First-principles data

| compound | system | theory | remark | result |
|---|---|---|---|---|
| m-ZrO2(-111) hydroxylated with 4.5 bridging OH nm⁻² | reaction Ru(tmm)(CO)3 → Ru(tmm)(CO)2* + CO (Ru(tmm)(CO)3 = tricarbonyl(trimethylenemethane)ruthenium) at a full inhibitor layer of (dimethylamino)trimethylsilane (bound by SiMe3(NMe2) + H* → SiC3H9* + C2H7N; 3.0 per nm²), surface cell area 1.33 nm² | r2SCAN+rVV10 | not checked against measurements; from a constrained structure, not a true saddle | apparent activation energy relative to the separated reactants 3.50 eV; activation energy Ea referenced to the adsorbed state 3.95 eV; TS energy on the inhibited surface relative to that on the uninhibited surface, each at its best site 2.80 eV |
| methylated a-SiO2 representing SiOCH, with surface densities of 2.8 nm⁻² for Si-CH3 and 1.4 nm⁻² for OH | reaction [C4H10O3P]* + Ru(tmm)(CO)3 → [C4H10O3P]Ru(tmm)(CO)2* + CO (Ru(tmm)(CO)3 = tricarbonyl(trimethylenemethane)ruthenium) at a full inhibitor layer of butylphosphonic acid (bound by BuPO3H2 + OH* → PC4H10O3* + H2O; 0.7 per nm²), surface cell area 1.45 nm² | optB88-vdW//r2SCAN+rVV10 | not checked against measurements; an unconfirmed saddle; one patch of a glass that a learned potential made; the slab may have a lower form | apparent activation energy relative to the separated reactants 1.10 eV; activation energy Ea referenced to the adsorbed state 1.88 eV |
| amorphous TiO2 with 4.1 OH per nm² | reaction O-H* + HfCl4 → O-HfCl3* + HCl at a full inhibitor layer of trimethoxy(propyl)silane (bound by Si(nPr)(OMe)3 + H* → SiC5H13O2* + CH4O; 2.0 per nm²), less one molecule per cell,, 1.46 nm² cell | r2SCAN+rVV10 | not checked against measurements; an unconfirmed saddle; one patch of a glass that a learned potential made | apparent activation energy relative to the separated reactants -1.21 eV; activation energy Ea referenced to the adsorbed state 0.61 eV; TS energy on the inhibited surface relative to that on the uninhibited surface, each at its best site 0.26 eV |
| bare Cu(111) | reaction Hf(NMe2)4 → C8H23HfN4* + H* (by C-H scission; Hf(NMe2)4 = tetrakis(dimethylamido)hafnium) at a full inhibitor layer of 1-octanethiol (bound by OctSH → C8H17S* + ½ H2; 6.1 per nm²), 1.48 nm² cell | optB88-vdW//r2SCAN+rVV10 | not checked against measurements; a structure isn't fully relaxed; a surface atom is drawn up, over an unknown barrier; from a constrained structure, not a true saddle; its electronic state is in doubt | apparent activation energy relative to the separated reactants 3.58 eV; activation energy Ea referenced to the adsorbed state 4.30 eV |
| bare W(110) | reaction [C6H5N]H* + Mo(NtBu)2(NMe2)2 → [C6H5N]Mo(NtBu)2(NMe2)* + HNMe2 (Mo(NtBu)2(NMe2)2 = bis(tert-butylimido)bis(dimethylamido)molybdenum) at a full inhibitor layer of aniline (bound by aniline → C6H6N* + ½ H2; 2.0 per nm²), 1.48 nm² cell | rev-vdW-DF2//r2SCAN+rVV10 | not checked against measurements; from a constrained structure, not a true saddle | apparent activation energy relative to the separated reactants -0.54 eV; activation energy Ea referenced to the adsorbed state 0.42 eV |
| amorphous Al2O3 surface bearing 7.2 OH groups per nm² | reaction O-H* + MoCl5 → O-MoCl4* + HCl at a full inhibitor layer of methanesulfonic acid (bound by MeSO3H + OH* → CH3SO3* + H2O; 3.6 per nm²), surface cell area 1.11 nm² | optB88-vdW//r2SCAN+rVV10 | not checked against measurements; a surface atom is drawn up, over an unknown barrier; an unconfirmed saddle; one patch of a glass that a learned potential made; other bonds change too; the slab has a lower form | apparent activation energy relative to the separated reactants 0.63 eV; activation energy Ea referenced to the adsorbed state 1.78 eV; TS energy on the inhibited surface relative to that on the uninhibited surface, each at its best site 1.86 eV |
| bare (110) face of molybdenum | reaction Mo(PhEt)2 → C16H19Mo* + H* (by C-H scission; Mo(PhEt)2 = bis(ethylbenzene)molybdenum) at a full inhibitor layer of 3-hexyne (bound by hexyne → C6H9* + ½ H2; 3.3 per nm²), surface cell area 1.54 nm² | r2SCAN+rVV10 | not checked against measurements; a structure isn't fully relaxed | apparent activation energy relative to the separated reactants 1.32 eV; TS energy on the inhibited surface relative to that on the uninhibited surface, each at its best site 4.85 eV; adsorbed-product state energy with respect to the isolated reactants 0.40 eV |
| clean Al0.25Ga0.75N(10-10) | reaction NH3(g) → NH2* + H* (dissociative adsorption; NH2 goes to the Ga atom and H to the N atom) at two bonded surface atoms (bare Ga and bare N), 1.29 nm² cell | ωB97M-V//r2SCAN+rVV10 | r2SCAN+rVV10 missed its lab check on barriers; one random arrangement of the alloy | TS energy vs. separated reactants -0.71 eV; Ea,rev 1.48 eV |
| a-Si3N4 surface bearing 4.3 NH2 groups and 4.3 NH groups per nm² | reaction N-H* + MoCl5 → N-MoCl4* + HCl at a full inhibitor layer of pinacolborane (bound by HBpin + H* → BC6H12O2* + H2; 1.7 per nm²), less one molecule per cell,, surface cell area 1.16 nm² | r2SCAN+rVV10 | not checked against measurements; its edge-sharing tetrahedra may be unusually reactive; one patch of a glass that a learned potential made; the slab has a lower form | apparent activation energy relative to the separated reactants -1.06 eV; activation energy Ea referenced to the adsorbed state 0.57 eV; TS energy on the inhibited surface relative to that on the uninhibited surface, each at its best site -0.07 eV; adsorbed-product state energy with respect to the isolated reactants -1.23 eV; overall energy change of reaction from isolated reactants to isolated products -0.83 eV |
| amorphous HfO2 surface bearing 6.7 OH groups per nm² | reaction [C4H9S]* + Ru(tmm)(CO)3 → [C4H9S]Ru(tmm)(CO)2* + CO (Ru(tmm)(CO)3 = tricarbonyl(trimethylenemethane)ruthenium) at a full inhibitor layer of butanethiol (bound by BuSH + OH* → C4H9S* + H2O; 3.3 per nm²), surface cell area 1.19 nm² | rev-vdW-DF2//r2SCAN+rVV10 | not checked against measurements; an unconfirmed saddle; one patch of a glass that a learned potential made | apparent activation energy relative to the separated reactants 1.12 eV; activation energy Ea referenced to the adsorbed state 1.67 eV |
| hydrogenated amorphous silicon carbide (SiC:H) with 42% H (modelled as Si40C44H60) | reaction Si-CH3 + H2 → Si-H + CH4 of one molecule with one Si-CH3 bond, at one 1.89 Å bond picked for a low transition state, with the attacked Si bonded to 3 C and 1 Si, and the leaving C to 3 H and 1 Si at angles of 107°, 107° and 119° to the bond | r2SCAN+rVV10 | barely checked against measurements; the glass is a bond-switching model; other bonds change too; probably about 0.2 eV too low, to judge by coupled cluster on molecules | barrier height ΔE‡ relative to the infinitely separated molecule and glass 2.62 eV; energy barrier relative to the most stable pre-reaction complex at the bond 2.30 eV |
| bare Ru(0001) | reaction [C5H14NSi]* + Ru(acac)2(CO)2 → acac* + [C5H14NSi]Ru(acac)(CO)2* (Ru(acac)2(CO)2 = bis(acetylacetonato)dicarbonylruthenium) at a full inhibitor layer of (dimethylamino)trimethylsilane (bound by SiMe3(NMe2) → SiC5H14N* + ½ H2; 1.9 per nm²), 1.57 nm² cell | rev-vdW-DF2//r2SCAN+rVV10 | not checked against measurements; from a constrained structure, not a true saddle | apparent activation energy relative to the separated reactants 3.65 eV; activation energy Ea referenced to the adsorbed state 4.48 eV |
| (2×1) Ge(100) with Cl on every dimer atom, one each | etch step (*Ge)2GeCl2 + Cl(g) → (*Ge)GeCl3 + *Ge• (Cl• breaking the Ge-Ge back bond; once the site has reacted with 1 Cl2), 1.28 nm² supercell | HSE06-D3(BJ)//r2SCAN+rVV10 | this method missed its lab check on barriers; includes the strain of a crowded layer; semilocal DFT tends to lower or remove radicals' barriers; the path was followed in a higher electronic state; without the halogen atom's spin-orbit coupling | ETS relative to the separated reactants -0.09 eV |
| model native oxide of Cu: Cu2O(100), bridging OH coverage 5.6 per nm² | reaction Ru(EtCp)2 → C14H17Ru* + H* (by C-H scission, and then H2O leaves to the gas; Ru(EtCp)2 = bis(ethylcyclopentadienyl)ruthenium) at a full inhibitor layer of bis(dimethylamino)dimethylsilane (bound by SiMe2(NMe2)2 + H* → SiC4H12N* + C2H7N; 1.4 per nm²), less one molecule per cell,, surface cell area 1.43 nm² | rev-vdW-DF2//r2SCAN+rVV10 | not checked against measurements | apparent activation energy relative to the separated reactants 0.55 eV; activation energy Ea referenced to the adsorbed state 1.60 eV; TS energy on the inhibited surface relative to that on the uninhibited surface, each at its best site -0.15 eV; adsorbed-product state energy with respect to the isolated reactants 0.20 eV; overall energy change of reaction from isolated reactants to isolated products -0.16 eV |
| 4H-SiC(0001), with one OH on each top Si atom | reaction O-H* + RuO4 → O-RuO3(OH)*, 0.98 nm² cell | HSE06-D3(BJ)//r2SCAN+rVV10 with a ωB97M-V cluster correction | r2SCAN+rVV10 missed its lab check on barriers; a higher saddle may lie on the way; on the hexagonally stacked one of this polytype's two terraces; the path was followed in a higher electronic state | apparent activation energy relative to the separated reactants 1.38 eV |
| bare (0001) face of cobalt | reaction Hf(NMe2)4 → C8H23HfN4* + H* (by C-H scission; Hf(NMe2)4 = tetrakis(dimethylamido)hafnium) at a full inhibitor layer of (dimethylamino)trimethylsilane (bound by SiMe3(NMe2) → SiC5H14N* + ½ H2; 2.0 per nm²), less one molecule per cell,, surface cell area 1.47 nm² | r2SCAN+rVV10 | not checked against measurements; an unconfirmed saddle | apparent activation energy relative to the separated reactants -0.55 eV; activation energy Ea referenced to the adsorbed state 0.61 eV |
| amorphous phase of Al2SiO5 | reaction Si-O + NH3 → Si-NH2 + H-O of one molecule with one Si-O bond, Si–O scission at a site chosen as representative, 1.61 Å bond, target Si bound to 4 O, leaving-group O shared by 1 Si and 1 Al with a bridging angle of 150° | r2SCAN on r2SCAN+rVV10 geometries | barely checked against measurements; a learned potential made the glass; other bonds change too; probably about 0.2 eV too low, to judge by coupled cluster on molecules; the search is unsure in glasses with a metal; the highest of 2 saddles; the attacked bond doesn't fully break; a higher saddle may lie on the way | barrier height ΔE‡ relative to the infinitely separated molecule and glass 2.75 eV |
| amorphous La2Si2O7 | reaction Si-O + H2O → Si-OH + H-O of one molecule with one Si-O bond, at one 1.64 Å bond picked as typical, with the attacked Si bonded to 4 O, and the leaving O to 1 Si and 2 La at angles of 95° and 118° to the bond | PBE0-D3(BJ) on r2SCAN+rVV10 geometries | barely checked against measurements; a learned potential made the glass; other bonds change too; probably about 0.2 eV too low, to judge by coupled cluster on molecules; the search is unsure in glasses with a metal; the highest of 3 saddles; a higher saddle may lie on the way | barrier height ΔE‡ relative to the infinitely separated molecule and glass 1.32 eV |
| Si36N22C28H54 model of a-SiCN:H at 39 at% H | reaction Si-N + HF → Si-F + H-N of one molecule with one Si-N bond, one scissile bond (1.76 Å, chosen for a low TS), attacked Si center bonded to 1 H, 1 N and 2 C, leaving-group N to 3 Si at 106° and 117° to the scissile bond | r2SCAN+rVV10 | barely checked against measurements; the glass is a bond-switching model; probably about 0.2 eV too low, to judge by coupled cluster on molecules; the highest of 2 saddles | barrier height ΔE‡ relative to the infinitely separated molecule and glass -0.20 eV; energy barrier relative to the most stable pre-reaction complex at the bond 0.30 eV |
| amorphous Ta2O5 surface bearing 4.7 OH groups per nm² | reaction [C5H7O2]* + Ru(EtCp)2 → EtCp* + [C5H7O2]Ru(EtCp)* (Ru(EtCp)2 = bis(ethylcyclopentadienyl)ruthenium) at a full inhibitor layer of acetylacetone (enol) (bound by Hacac + OH* → C5H7O2* + H2O; 3.1 per nm²), surface cell area 1.27 nm² | optB88-vdW//r2SCAN+rVV10 | not checked against measurements; a higher saddle may lie on the way; from a constrained structure, not a true saddle; one patch of a glass that a learned potential made; the constraint may raise the top; the slab has a lower form | apparent activation energy relative to the separated reactants 3.14 eV |
| bare β-Ga2O3(010) | ligand transfer O* + NbF5 → O-NbF4* + F*, which hands F to a top Ga atom (originally bonded to 3 O), 1.37 nm² cell | HSE06-D3(BJ)//r2SCAN+rVV10 | not checked against measurements; a higher saddle may lie on the way; the saddle may be that of another motion; the surface is metastable, as it has a lower form | ETS relative to the separated reactants -3.31 eV; reverse reaction barrier 1.11 eV |
| clean TiN (100) facet | reaction [C4H9S]* + W(CO)6 → [C4H9S]W(CO)5* + CO at a full inhibitor layer of butanethiol (bound by BuSH → C4H9S* + ½ H2; 5.6 per nm²), less one molecule per cell,, surface cell area 1.78 nm² | optB88-vdW//r2SCAN+rVV10 | not checked against measurements; a higher saddle may lie on the way; an unconfirmed saddle; the reference layer relaxed to a lower form | apparent activation energy relative to the separated reactants 2.44 eV |
| unpassivated, adsorbate-free Si(001) surface, 2×1 | reaction PH3(g) → PH2* + H* (dissociative adsorption; PH2 goes to the Si atom and H to the Sb atom) at the two atoms of one dimer (bare Si and bare Sb), 2.36 nm² supercell | r2SCAN+rVV10 | this method missed its lab check on barriers | TS energy vs. separated reactants 0.22 eV; Ea,rev 0.83 eV |